Q: What does CCSD(T) embedded in RPA+ give for potassium diffusion via vacancies in rock salt KI (singly negative)?
A: The activation energy for one nearest-neighbor hop (5.02 Å) is 0.62 eV.

Q: What does HSE give for Zn migration by the interstitial mechanism in HfZrO4 (Pc) (ordered ferroelectric, charge 0)?
A: The migration barrier E_m in the [1 0 0] direction is 1.73 eV.